RbYCr2O6 (rubidium yttrium chromium oxide) (#123), spins antiparallel between neighbouring (110) planes by PBE -> total magnetic moment per atom 0.00 Bohr magnetons per atom